Computed values

| Compound | Symmetry | Case | Theory | Remark | Result |
|---|---|---|---|---|---|
| Zr4SiAs | P4/mcc, No. 124 | (221) face | r2SCAN | - | specific surface energy 2.08 J/m2 |
| Ba3Sb2O | Pbam, No. 55 | (120) face | r2SCAN+rVV10 | - | specific surface energy 0.67 J/m2 |
| MgCdSi2P4 | I-4 | interstitial O | r2SCAN, against HSE06's band edges | - | acceptor ionization energy ΔE_A from the valence band edge 1.94 eV; energy separation between the deepest defect level and the nearest band edge 0.17 eV |
| Pt15CoSe16 | Fmmm, No. 69 | - | r2SCANh | - | E_f -0.45 eV atom⁻¹ |
| AgPdCa2 | P4/mmm, No. 123 | (103) face | r2SCAN | - | specific surface energy 0.76 J/m2 |
| RuIn31Te16Se32 | Cm, No. 8 | - | r2SCAN+rVV10 | - | E_f -0.54 eV atom⁻¹ |
| Ac5C2Br9 | P-1, No. 2 | - | HSE06 | - | calculated direct gap E_g^dir 2.16 eV |
| GeVO2 | R-3m, No. 166 | - | r2SCAN | - | site magnetic moment (max.) 1.39 Bohr magnetons; net magnetization 0.00 T; abs(P(E_F)) 0.00 % |
| ordered Ga0.5Al1.5O3 | R-3, No. 148 | - | r2SCAN | - | K_0 251 GPa |
| CaBaNa | P4/nmm, No. 129 | - | r2SCAN+rVV10 | - | average surface energy γ_avg of the Wulff particle 0.34 J/m2; equilibrium morphology flatness 1.291; elongation of the equilibrium crystal shape 1; equilibrium crystal shape (ECS) sphericity Ψ 0.94; formation energy of a 5 nm nanoparticle 0.147 eV atom⁻¹ |
| AlSe | R-3m, No. 166 | - | rev-vdW-DF2 | - | total magnetic moment per atom 0.00 μ_B/atom |
| Ti3HfN | C2/m, No. 12 | - | r2SCAN | - | K_0 150 GPa |
| CaPt3Si2 | C2/m | - | r2SCAN | - | total magnetic moment per atom 0.00 μ_B/atom |
| wurtzite-kesterite ZnCu2SiS4 | - | (032) face | r2SCAN | may be polar | specific surface energy 0.49 J/m2 |
| CuInSnSe4 | I-4 | - | HSE06+D3 | - | E_f -0.47 eV atom⁻¹ |
| AlSiO3 | P-31m | - | HSE06 | - | calculated direct gap E_g^dir 7.25 eV |